- hydroxyl-covered (0001) face of alpha-Al2O3 bearing 15.3 bridged OH groups per square nanometre, Cl atom (in Cl5Ga2; bonded to Ga; accepting an H bond from O; Cl-Ga 2.18 Å; one of 2 alike) of the adsorbed product of the step O-H* + Ga2Cl6 → O-Ga2Cl5* + HCl, coverage 0.73 per nm²: r²SCAN+rVV10 (remark: the product may have lower forms) H-bond distance as acceptor, measured to the H on the donor O 2.18 Å, height z (z = 0 at the top heavy atom of the adsorbate-free surface) 2.8 Å